Computed values

Li3Cl2I (I4/mmm, #139) by PBE0@PBE -> theoretical minimum direct band gap 6.705 eV
HfCoNiSi2 (I-4m2) by SevenNet-l3i5 (machine-learned potential) -> G_VRH 52.25 GPa, Young's modulus (Voigt–Reuss–Hill average) 144.2 GPa, second-order elastic constant C11 235.8 GPa, second-order elastic constant C12 185.4 GPa, second-order elastic constant C13 168.1 GPa, second-order elastic constant C33 287.1 GPa
lithium strontium antimonide (LiSrSb) (Pnma, #62), (010) surface, 4.7 Å thick film by GGA-PBEsol -> ionization energy 3.28 eV
scheelite-type CaZnF4 by PET-MAD-S 1.6 (machine-learned potential) -> E_form -3.43 eV per atom